HSE06 gives InGa2Al3As6 (space group P3m1) a mean atomic volume of 24 Å3/atom. In experiments on Mg2GeO4 (spinel, Fd-3m), the optical gap is 5.1 eV (film, spectroscopic ellipsometry). PBEsol predicts that Mg2GeO4 (magnesium orthogermanate) (space group I-42d) (+3% biaxial strain in the (001) plane) has a calculated bandgap of 3.1 eV. vdW-DF3-opt2 gives BaPbTiNbO6 (space group I4/mmm) a mean density of states in a window of roughly ±0.4 eV centred on E_F of 0.242 states/eV per atom. PBEsol+SOC gives HfZrIr2Co2In2 (space group P-4m2) a magnetization M of 0.3 μ_B/atom.